DFT results

* In6P2As3Sb (P3m1), neutral In vacancy (site 2 of 6), 36-atom cell: DFT (r2SCAN) mean outward shift of the defect site's first shell of neighbours 0.059 Å, largest shift of a host atom 0.082 Å
* La2NiPt3Si4 (P-4m2, #115), neutral platinum monovacancy (4-fold site), supercell of 30 atoms: DFT (r2SCAN) mean outward shift of the defect site's first shell of neighbours 0.010 Å, largest shift of a host atom 0.132 Å
* AlGa5Sb6 (Pm, #6), neutral gallium antisite on the antimony site (site 3 of 6), supercell of 24 atoms: DFT (r2SCAN) mean outward shift of the defect site's first shell of neighbours -0.127 Å, largest shift of a host atom 0.163 Å
* B3Ca4LuO10 (Cm, #8), neutral boron monovacancy (site 2 of 2), supercell of 36 atoms: hybrid DFT (HSE06) mean outward shift of the defect site's first shell of neighbours -0.164 Å, largest shift of a host atom 0.622 Å
* AuMgRbTe2 (C2/m, #12), neutral rubidium monovacancy, supercell of 30 atoms: DFT (r2SCAN) mean outward shift of the defect site's first shell of neighbours 0.029 Å, largest shift of a host atom 0.483 Å
* β-Mn-type Ag2Pd3S, neutral palladium antisite on the sulfur site, supercell of 24 atoms: DFT (r2SCAN) mean outward shift of the defect site's first shell of neighbours 0.210 Å, largest shift of a host atom 0.414 Å
* CuGe2P3 (Cc, #9), neutral germanium antisite on the phosphorus site (site 2 of 3), supercell of 36 atoms: DFT (r2SCAN) mean outward shift of the defect site's first shell of neighbours 0.051 Å, largest shift of a host atom 0.211 Å
* InPd2 (C2/m, #12), neutral palladium monovacancy (next to 6 In and 6 Pd), supercell of 36 atoms: DFT (r2SCAN) mean outward shift of the defect site's first shell of neighbours -0.026 Å, largest shift of a host atom 0.048 Å